First-principles data

[scalar-relativistic LDA] an isolated pair of neutral Sb and Pt atoms, lowest electronic state found, classical scattering by the repulsive part of the potential, by centre-of-mass energy (remark: not checked against measurements): diffusion cross section at 100 eV = 5.61 Å², diffusion cross section at 300 eV = 3.76 Å², diffusion cross section at 1000 eV = 2.18 Å², diffusion cross section at 3000 eV = 1.23 Å²
[scalar-relativistic MP2] neutral Si atom interacting with a neutral Se atom in vacuum, vs. Ecm, classical scattering on the repulsive part of V(r), lowest state found (remark: not checked against measurements): diffusion cross section at 100 eV = 3.43 Å², diffusion cross section at 300 eV = 1.96 Å², diffusion cross section at 1000 eV = 0.990 Å², diffusion cross section at 3000 eV = 0.458 Å²
[scalar-relativistic Hartree-Fock] neutral Cl atom interacting with a neutral Mo atom in vacuum, vs. Ecm, classical scattering on the repulsive part of V(r), lowest state found (remark: not checked against measurements): diffusion cross section at 100 eV = 4.05 Å², diffusion cross section at 300 eV = 2.44 Å², diffusion cross section at 1000 eV = 1.23 Å², diffusion cross section at 3000 eV = 0.588 Å²
[scalar-relativistic LDA] neutral Kr atom interacting with a neutral Pt atom in vacuum, vs. Ecm, classical scattering on the repulsive part of V(r), lowest state found (remark: not checked against measurements): diffusion cross section at 100 eV = 4.91 Å², diffusion cross section at 300 eV = 3.24 Å², diffusion cross section at 1000 eV = 1.87 Å², diffusion cross section at 3000 eV = 1.03 Å²
[scalar-relativistic MP2] neutral Cr atom interacting with a neutral Hf atom in vacuum, vs. Ecm, classical scattering on the repulsive part of V(r), lowest state found (remark: not checked against measurements; less sure, as one determinant describes the pair poorly; far from CCSD(T), as second order isn't enough): diffusion cross section at 100 eV = 3.72 Å², diffusion cross section at 300 eV = 2.50 Å², diffusion cross section at 1000 eV = 1.47 Å², diffusion cross section at 3000 eV = 0.806 Å²
[scalar-relativistic r2SCAN] neutral Ge atom interacting with a neutral Ag atom in vacuum, vs. Ecm, classical scattering on the repulsive part of V(r), lowest state found (remark: not checked against measurements): diffusion cross section at 100 eV = 4.40 Å², diffusion cross section at 300 eV = 2.87 Å², diffusion cross section at 1000 eV = 1.56 Å², diffusion cross section at 3000 eV = 0.827 Å²
[scalar-relativistic MP2] neutral Al atom interacting with a neutral Ge atom in vacuum, vs. Ecm, classical scattering on the repulsive part of V(r), lowest state found (remark: not checked against measurements): diffusion cross section at 100 eV = 3.09 Å², diffusion cross section at 300 eV = 1.80 Å², diffusion cross section at 1000 eV = 0.905 Å², diffusion cross section at 3000 eV = 0.416 Å²
[scalar-relativistic PBE0] an isolated pair of neutral Au and Tl atoms, lowest electronic state found, classical scattering by the repulsive part of the potential, by centre-of-mass energy (remark: not checked against measurements): diffusion cross section at 100 eV = 6.20 Å², diffusion cross section at 300 eV = 4.11 Å², diffusion cross section at 1000 eV = 2.42 Å², diffusion cross section at 3000 eV = 1.39 Å²
[scalar-relativistic MP2] neutral Fe atom interacting with a neutral Ta atom in vacuum, vs. Ecm, classical scattering on the repulsive part of V(r), lowest state found (remark: not checked against measurements; less sure, as one determinant describes the pair poorly; far from CCSD(T), as second order isn't enough): diffusion cross section at 100 eV = 3.74 Å², diffusion cross section at 300 eV = 2.55 Å²
[scalar-relativistic LDA] neutral V atom interacting with a neutral Y atom in vacuum, vs. Ecm, classical scattering on the repulsive part of V(r), lowest state found (remark: not checked against measurements): diffusion cross section at 100 eV = 3.81 Å², diffusion cross section at 300 eV = 2.41 Å², diffusion cross section at 1000 eV = 1.30 Å², diffusion cross section at 3000 eV = 0.647 Å²
[scalar-relativistic ωB97M-V] neutral Li atom interacting with a neutral Pt atom in vacuum, vs. Ecm, classical scattering on the repulsive part of V(r), lowest state found (remark: not checked against measurements): diffusion cross section at 100 eV = 2.09 Å², diffusion cross section at 300 eV = 1.16 Å², diffusion cross section at 1000 eV = 0.533 Å², diffusion cross section at 3000 eV = 0.227 Å²
[scalar-relativistic CCSD(T)] an isolated pair of neutral He and F atoms, lowest electronic state found, classical scattering by the repulsive part of the potential, by centre-of-mass energy (remark: not checked against measurements): diffusion cross section at 100 eV = 0.595 Å², diffusion cross section at 300 eV = 0.272 Å², diffusion cross section at 1000 eV = 0.0911 Å², diffusion cross section at 3000 eV = 0.0245 Å²
[scalar-relativistic r2SCAN] neutral Mg atom interacting with a neutral Cd atom in vacuum, vs. Ecm, classical scattering on the repulsive part of V(r), lowest state found (remark: not checked against measurements): diffusion cross section at 100 eV = 3.69 Å², diffusion cross section at 300 eV = 2.22 Å², diffusion cross section at 1000 eV = 1.09 Å², diffusion cross section at 3000 eV = 0.517 Å²
[scalar-relativistic ωB97M-V] neutral Rh atom interacting with a neutral Re atom in vacuum, vs. Ecm, classical scattering on the repulsive part of V(r), lowest state found (remark: not checked against measurements): diffusion cross section at 100 eV = 4.80 Å², diffusion cross section at 300 eV = 3.28 Å², diffusion cross section at 1000 eV = 1.97 Å², diffusion cross section at 3000 eV = 1.12 Å²
[scalar-relativistic ωB97M-V] an isolated pair of neutral Na and Lu atoms, lowest electronic state found, classical scattering by the repulsive part of the potential, by centre-of-mass energy (remark: not checked against measurements): diffusion cross section at 100 eV = 3.58 Å², diffusion cross section at 300 eV = 2.05 Å², diffusion cross section at 1000 eV = 1.06 Å², diffusion cross section at 3000 eV = 0.531 Å²
[scalar-relativistic LDA] neutral Hg atom interacting with a neutral Tl atom in vacuum, vs. Ecm, classical scattering on the repulsive part of V(r), lowest state found (remark: not checked against measurements): diffusion cross section at 100 eV = 6.25 Å², diffusion cross section at 300 eV = 4.16 Å², diffusion cross section at 1000 eV = 2.44 Å², diffusion cross section at 3000 eV = 1.41 Å²